Computed values

4H-SiC (P63mc), F on C's site next to interstitial F, on the quasi-cubic site of C, net spin 0 μB at charge +2 and 1 μB at charge +1
functional: DD-r²SCAN
remark: such values missed their lab check
Franck–Condon relaxation energy in charge state +2 after a vertical transition from charge state +1: 0.18 eV
S (q = +2, from the q = +1 geometry): 2.4
effective phonon energy ħΩ in charge state +2, along the +2/+1 configuration coordinate: 53 meV
Franck–Condon relaxation energy in charge state +1 after a vertical transition from charge state +2: 0.17 eV
S (q = +1, from the q = +2 geometry): 2.3
effective phonon energy ħΩ in charge state +1, along the +2/+1 configuration coordinate: 50 meV